With r2SCAN+rVV10, we obtain for the reaction WF6 → WF5* + F* (dissociative adsorption) on bare Pt(111) (1.07 nm² cell) (remark: its electronic state is in doubt) a Bader net atomic charge on the reacting Pt atom, transition state of 0.30 e, a Bader net atomic charge on the reacting W atom, transition state of 3.12 e and a Bader net atomic charge on the reacting F atom, transition state of -0.58 e.